DFT results

monoclinic Bi8CoIn3Nb4O28 (space group No. 3) by r²SCAN -> cell volume per atom 14.1 Å^3/atom
orthorhombic V3CAs (space group No. 63) by r²SCAN -> theoretical density 6.65 g/cc, energy above the lowest-energy combination of other phases 23 meV per atom, E_coh per atom 5.50 eV atom⁻¹, electronic density of states at the Fermi level N(EF) 0.66 per eV per atom
Ca2ZnS3 (space group Cc) by r2SCAN+rVV10, averaged at 300 K -> average hole effective mass 0.93 m_0
monoclinic Ni3Mo2O8(TeO3) (space group No. 12) by r2SCAN+U -> enthalpy of formation -1.60 eV atom⁻¹
Ga8SbAs7 (space group F-43m), (100) surface by r2SCAN+rVV10 -> surface energy per unit area 1.02 J/m²
orthorhombic Ba2ZnSb2 (space group No. 72) by r2SCAN+rVV10, with faces that a learned potential relaxed and DFT didn't -> 5 nm particle formation energy from slabs optimized with a machine learning potential rather than DFT -0.917 eV atom⁻¹
rhombohedral K4CdP2 (space group No. 166) by r²SCAN -> net magnetization 0.00 μ_B/atom
tetragonal V5GeSi2 (space group No. 140) by GGA-PBEsol -> B0 198 GPa
trigonal MgZnSeS (space group No. 156), chlorine substituting for sulfur (ClS) by a hydrogen-like model (on r2SCAN's band mass) (remark: a hydrogen-like estimate) -> deepest defect level from the nearest band edge (HSE06) 0.04 eV, Cl donor level below the conduction band minimum (HSE06) 0.04 eV
hexagonal Cu5Si(11-21) (space group No. 189) by r2SCAN+rVV10 -> surface energy per unit area 1.77 J/m²
tetragonal Ca4ZnO5 (space group No. 79) by r2SCAN+U, scaled to measurement -> Mn²⁺ emission energy (r2SCAN+U) 1.82 eV
cubic Zr11Os4 (space group No. 225) by r²SCAN -> enthalpy of formation -0.33 eV atom⁻¹
orthorhombic Sr3Pt2Zn3 (space group No. 63) by r²SCAN -> enthalpy of formation -0.64 eV atom⁻¹
wadsleyite (Mg2SiO4), compare: structure by RPBE against the same structure relaxed again -> ΔE (RPBE) relative to the lower-lying structure in the trial report 69 meV per atom
Cd3BeTe4 (space group P-43m) by r2SCAN+rVV10 -> shear modulus 18 GPa, E-modulus 47 GPa
tetragonal Ba3ZrO5 (space group No. 140) by r2SCAN+rVV10 -> net magnetization 0.00 μ_B/atom
monoclinic La2Mn2Ge2N (space group No. 12) by r²SCAN -> lowest E_f (antisite pair) 2.90 eV
rhombohedral CdInSbTe(11-20) (space group No. 160) by the study of adsorption in HSE06+D4 (starting from r2SCAN's structures) -> E_ads(H) from HSE06+D4 0.71 eV
Zr8N5 (space group P-4m2), dilute Cd solute by r²SCAN -> dissolution energy of cadmium 2.00 eV, solution enthalpy ΔH_sol of Cd at the solid solubility limit 2.22 eV, lattice volume change per dissolved cadmium atom 0.5 Å3
orthorhombic NbSiO4 (space group No. 38) by HSE -> computed bandgap energy 1.64 eV
hexagonal Ba2Mg6Sn3 (space group No. 189) by r²SCAN -> cell volume per atom 29.8 Å^3/atom
monoclinic La2CrO6 (space group No. 15) by r²SCAN -> theoretical density 5.51 g/cc, energy above the lowest-energy combination of other phases -91 meV per atom, E_coh per atom 6.19 eV atom⁻¹
hexagonal YGaO3 (space group No. 185) by r2SCAN+rVV10 -> cell volume per atom 12.2 Å^3/atom
monoclinic Dy3Sc2Se7 (space group No. 12) by r²SCAN -> theoretical density 6.48 g/cc, energy above the lowest-energy combination of other phases 21 meV per atom, electronic density of states at the Fermi level N(EF) 0.14 per eV per atom
monoclinic LiPH2Se2 (space group No. 12) by HSE -> computed lowest direct bandgap 2.51 eV
double perovskite Sr2InTaO6 by HSE -> electron Fermi-surface complexity factor calculated with the HSE06 hybrid functional 1.3, HSE06 electron effective mass along the lightest direction 0.72 m_0, me* (HSE06, heaviest direction) 0.91 m_0, minimum same-k energy spacing from the lowest conduction band to the next near the conduction band minimum in HSE06 0.04 eV, assured Nv*K* for electrons (HSE06) 0.9, assured electron DOS mass mde calculated with the HSE06 hybrid functional 0.75 m_0
tetragonal Mn3Ge (space group I4/mmm), (112) surface by RPBE (remark: on (112), next to Mn) -> Ea(N2(g) dissociative adsorption, RPBE) 0.89 eV, RPBE transition-state energy for N2 dissociation 0.894 eV
Bi2S2ICl (space group Pmm2) by the RPA on parting layers (on PBEsol's orbitals, with r2SCAN+D4's spacing and relaxation) -> exfoliation energy per unit area at the RPA level 12.3 meV Å⁻²
orthorhombic Ba4PdIn3(001) (space group No. 25) by the study of a molecule's splitting in DFT (r2SCAN, on a path from the gas that only a learned potential relaxed) (remark: on the first side of (001)) -> ΔE‡_diss from H2S(g) (r²SCAN) 0.00 eV
wurtzite-stannite Cu2CdSiSe4 by a search for surface states (r2SCAN) -> computed intrusion of empty surface bands into the bulk gap 0.00 eV, computed extent of occupied surface states into the band gap 0.00 eV, computed part of the energy gap Eg taken up by surface states 0.00 eV
cubic ZnSc2S4 (space group No. 227) by r2SCANh -> cell volume per atom 20.6 Å^3/atom
fct FePt(101) by RPBE -> adsorption energy of atomic hydrogen at the GGA-RPBE level -0.34 eV